Ag2NiCr2Se6 (C2/m), neutral Ni-on-Cr antisite, 33-atom cell
functional: HSE06
total spin moment m_s of the cell: 1.508 μB
largest on-site spin moment: 3.112 μB

ordered Ge0.25Si0.75 (Pmm2, No. 25), neutral vacancy on the Si sublattice (V_Si) (next to 1 Ge and 3 Si), simulation box of 32 atoms
functional: optB86b-vdW
remark: doubtful
total spin moment m_s of the cell: 0.477 μB
largest on-site spin moment: 0.128 μB

Ta2Zn3O8 (C2/c, No. 15), substitutional P impurity at the O site (P_O) (site 4 of 4), on 1 of 16 sublattice sites
functional: PBEsol
total spin moment m_s of the cell: 1 μB
largest on-site spin moment: 0.395 μB

ordered Mg0.75Cd0.125Zn0.125S (P4/mmm, No. 123), substitutional Bi impurity at the S site (Bi_S) (next to 6 Mg), on 1 of 16 sublattice sites
functional: r2SCAN
remark: doubtful
total spin moment m_s of the cell: 0.333 μB
largest on-site spin moment: 0.111 μB

Al3Ga3PSb5 (Pmm2, No. 25), substitutional Sn impurity at the Sb site (Sn_Sb) (site 4 of 5), on 1 of 10 sublattice sites
functional: r²SCAN0
remark: doubtful
total spin moment m_s of the cell: 0.498 μB
largest on-site spin moment: 0.132 μB

cubic ZrBaO3, substitutional Sc impurity at the Ba site (Sc_Ba), on 1 of 8 sublattice sites
functional: BEEF-vdW
remark: doubtful: the moment doesn't fit the electron count, so bands are partly filled on this k-mesh
total spin moment m_s of the cell: 0.542 μB
largest on-site spin moment: 0.320 μB

AlCuSe2 (P42/m, No. 84), substitutional Cd impurity at the Cu site (Cd_Cu), on 1 of 8 sublattice sites
functional: LDA
total spin moment m_s of the cell: 1 μB
largest on-site spin moment: 0.546 μB

cubic La2O3 (Ia-3), W substituting for La (site 1 of 2), 1 in 16
functional: r2SCAN
total spin moment m_s of the cell: 3 μB

Ga4In3AsSb6 (Cm, No. 8), neutral vacancy on the Ga sublattice (V_Ga) (site 3 of 4), simulation box of 42 atoms
functional: r2SCAN
remark: doubtful
total spin moment m_s of the cell: 1.068 μB

cubic ScN, substitutional Re impurity at the Sc site (Re_Sc), on 1 of 16 sublattice sites
functional: vdW-DF
total spin moment m_s of the cell: 2 μB
largest on-site spin moment: 1.129 μB

Sn2Sr3O7 (Cmcm, No. 63), substitutional H impurity at the O site (H_O) (site 1 of 4), on 1 of 28 sublattice sites
functional: PBEsol+D3(BJ)
remark: doubtful: the moment doesn't fit the electron count, so bands are partly filled on this k-mesh
total spin moment m_s of the cell: 0.782 μB
largest on-site spin moment: 0.117 μB

FrIBrCl (R3m), Te substituting for I, 1 in 8
functional: PBE0
total spin moment m_s of the cell: 1 μB
largest on-site spin moment: 0.567 μB

ordered In0.2Ga0.4Al0.4P (Cm, No. 8), neutral vacancy on the P sublattice (V_P) (next to 1 Al, 1 Ga and 2 In), simulation box of 30 atoms
functional: r2SCAN
total spin moment m_s of the cell: 1 μB
largest on-site spin moment: 0.174 μB

SrHOI (P63mc, No. 186), substitutional Te impurity at the I site (Te_I), on 1 of 8 sublattice sites
functional: r2SCAN
total spin moment m_s of the cell: 1 μB
largest on-site spin moment: 0.579 μB

ZnGeO3 ilmenite, substitutional Nb impurity at the Ge site (Nb_Ge), doped with 7.14% niobium
functional: PBEsol
remark: doubtful
total spin moment m_s of the cell: 0.481 μB
largest on-site spin moment: 0.214 μB

tavorite-type NiLiSO4F, neutral vacancy on the O sublattice (V_O) (site 1 of 4), simulation box of 32 atoms
functional: PBEsol
total spin moment m_s of the cell: 0.000 μB
largest on-site spin moment: 1.602 μB

hexagonal WO3 (P6/mmm, No. 191), substitutional Pt impurity at the W site (Pt_W), doped with 16.7% platinum
functional: WC
total spin moment m_s of the cell: 1.995 μB
largest on-site spin moment: 0.544 μB

Sr2SbSnAs (P-1, No. 2), substitutional Ge impurity at the As site (Ge_As), on 1 of 6 sublattice sites
functional: r2SCAN
total spin moment m_s of the cell: 1 μB
largest on-site spin moment: 0.206 μB

spinel Ni2GeO4, substitutional Au impurity at the Ge site (Au_Ge), on 1 of 4 sublattice sites
functional: r2SCAN
remark: doubtful
total spin moment m_s of the cell: 13 μB
largest on-site spin moment: 1.569 μB

Si2CN4 (Aea2, No. 41), substitutional Ni impurity at the Si site (Ni_Si), doped with 25% nickel
functional: r²SCAN+rVV10
total spin moment m_s of the cell: 4 μB
largest on-site spin moment: 1.847 μB

ScY3O6 (Cmc21, No. 36), neutral vacancy on the Sc sublattice (V_Sc), simulation box of 40 atoms
functional: PBEsol
total spin moment m_s of the cell: 3 μB
largest on-site spin moment: 0.308 μB

RhAcH6 (R-3m, No. 166), substitutional Ni impurity at the Rh site (Ni_Rh), on 1 of 4 sublattice sites
functional: BLYP
remark: doubtful
total spin moment m_s of the cell: 0.221 μB
largest on-site spin moment: 0.062 μB

Ba3SiO5 (I4/mcm), Nb substituting for Si, 1 in 4
functional: LDA
remark: doubtful
total spin moment m_s of the cell: 0.218 μB
largest on-site spin moment: 0.028 μB

Bi2MgO6 (P42/mnm, No. 136), substitutional Co impurity at the Mg site (Co_Mg), on 1 of 4 sublattice sites
functional: r²SCAN+rVV10
remark: doubtful: the moment doesn't fit the electron count, so bands are partly filled on this k-mesh
total spin moment m_s of the cell: 3.294 μB
largest on-site spin moment: 2.766 μB

Mg2CdZnTe4 (Cm), Sb substituting for Te (next to 2 Cd, 1 Mg and 1 Zn), 1 in 16
functional: PBEsol
remark: doubtful
total spin moment m_s of the cell: 0.108 μB
largest on-site spin moment: 0.023 μB

GaTaO4 (Cmmm), F substituting for O (next to 1 Ga and 2 Ta), 1 in 16
functional: r²SCAN+D3(BJ)-ATM
total spin moment m_s of the cell: 1 μB
largest on-site spin moment: 0.194 μB

NbGaBa2O6 (P4/mmm, No. 123), neutral vacancy on the Nb sublattice (V_Nb), simulation box of 40 atoms
functional: r2SCAN
total spin moment m_s of the cell: 5 μB
largest on-site spin moment: 0.522 μB

stannite CdCu2SiTe4, substitutional Re impurity at the Cd site (Re_Cd), on 1 of 4 sublattice sites
functional: MS0
remark: doubtful: the moment doesn't fit the electron count, so bands are partly filled on this k-mesh
total spin moment m_s of the cell: 1.815 μB
largest on-site spin moment: 1.110 μB

orthorhombic TiBaO3, substitutional In impurity at the Ti site (In_Ti), on 1 of 8 sublattice sites
functional: AM05
remark: doubtful: the moment doesn't fit the electron count, so bands are partly filled on this k-mesh
total spin moment m_s of the cell: 0.555 μB
largest on-site spin moment: 0.030 μB

hexagonal HgO, substitutional P impurity at the O site (P_O), on 1 of 12 sublattice sites
functional: r²SCAN+D3(BJ)
total spin moment m_s of the cell: 1 μB
largest on-site spin moment: 0.359 μB

ZnP2O4H4 (Pmma, No. 51), neutral P self-interstitial (P_i), simulation box of 44 atoms
functional: r²SCAN+D3(BJ)
total spin moment m_s of the cell: 1 μB

TiSnO3 (P-1, No. 2), substitutional Bi impurity at the Sn site (Bi_Sn), on 1 of 6 sublattice sites
functional: LDA+U
total spin moment m_s of the cell: 1.002 μB
largest on-site spin moment: 0.833 μB